DFT results

Calculations on YbTlBr3 (Pm-3m) (with the lattice vectors of CsYbBr3) with MACE-MPA-0 (machine-learned potential) yield a bulk elastic modulus of 19 GPa.
With PET-OMat-S (machine-learned potential), we obtain for Ta4Cu (I4/m) a bulk elastic modulus of 178 GPa.
Calculations on LuSb2O4Cl (P4/mmm) with DFT-r2SCAN yield a bulk elastic modulus of 87 GPa.
Calculations on PtMgLiSb (F-43m) with DFT-r2SCAN yield a bulk elastic modulus of 94 GPa.
With PET-OMat-S (machine-learned potential), we obtain for Ti6Hf2SiGe3 (C2) a bulk elastic modulus of 130 GPa.
With DFT-PBEsol, we obtain for GaCsBr6 (P1) a bulk elastic modulus of 5 GPa.
With DFT-PBEsol, we obtain for Hg2CdMgSe4 (Pmm2) a bulk elastic modulus of 50 GPa.
Calculations on Ag2NiY3 (P4/mmm) with DFT-r2SCAN yield a bulk elastic modulus of 77 GPa.
Calculations on MnPtCo2 (P4/mmm) with SevenNet-l3i5 (machine-learned potential) yield a bulk elastic modulus of 145 GPa.
Calculations on Sn2Ta5C3 (R-3m) with PET-OMat-S (machine-learned potential) yield a bulk elastic modulus of 184 GPa.
With SevenNet-l3i5 (machine-learned potential), we obtain for Ni2PtFe3 (P3m1) a bulk elastic modulus of 204 GPa.
Calculations on In3NP2 (P3m1) with DFT-r2SCAN yield a bulk elastic modulus of 79 GPa.
Calculations on SnInAu6 (Cmmm) with PET-OMat-S (machine-learned potential) yield a bulk elastic modulus of 92 GPa.
Calculations on Fe3CrTi4 (P4/mmm) with PET-OMat-S (machine-learned potential) yield a bulk elastic modulus of 161 GPa.
With PET-OMat-S (machine-learned potential), we obtain for SnNiFe (F-43m) a bulk elastic modulus of 111 GPa.
With DFT-r2SCAN, we obtain for thortveitite-type lutetium disilicate a bulk elastic modulus of 158 GPa.
Calculations on Zn5Ru6P (Immm) with DFT-PBEsol yield a bulk elastic modulus of 204 GPa.
Calculations on InAgSTe (R3m) with PET-OMat-S (machine-learned potential) yield a bulk elastic modulus of 42 GPa.
Calculations on NaKRbSb (P6_3mc) with DFT-HSE06 yield a bulk elastic modulus of 14 GPa.
Calculations on Sn2ZnLu (P4/nmm) with DFT-r2SCAN yield a bulk elastic modulus of 69 GPa.
Calculations on NiLuLiGe (F-43m) with optB86b-vdW yield a bulk elastic modulus of 99 GPa.
Calculations on FeNaRb2Br6 (Fm-3m) with PET-OMat-S (machine-learned potential) (remark: not the ground state) yield a bulk elastic modulus of 17 GPa.
Calculations on CuPd5P (P4/mmm) with SevenNet-l3i5 (machine-learned potential) yield a bulk elastic modulus of 144 GPa.
Calculations on ErTlS2 (P6_3/mmc) with PET-OMat-S (machine-learned potential) yield a bulk elastic modulus of 46 GPa.
Calculations on Rb2Cs4SbP (P-6m2) with DFT-PBEsol yield a bulk elastic modulus of 11 GPa.
With DFT-HSE06, we obtain for Zn6CoLa (P4/mmm) (remark: not the ground state) a bulk elastic modulus of 67 GPa.
Calculations on Zn5SeTe4 (I-4) with Stillinger-Weber (force field) yield a bulk elastic modulus of 62 GPa.
Calculations on AuRh7 (Fm-3m) with HSE12s yield a bulk elastic modulus of 268 GPa.
Calculations on Au6CoPd (I4/mmm) with PET-OMat-S (machine-learned potential) yield a bulk elastic modulus of 137 GPa.
With DFT-r2SCAN, we obtain for Co2MoCrTi4 (P4/mmm) a bulk elastic modulus of 141 GPa.
Calculations on Mg5Eu (P6/mmm) with DFT-r2SCAN yield a bulk elastic modulus of 32 GPa.
With SevenNet-l3i5 (machine-learned potential), we obtain for FeIn12 (Im-3) a bulk elastic modulus of 38 GPa.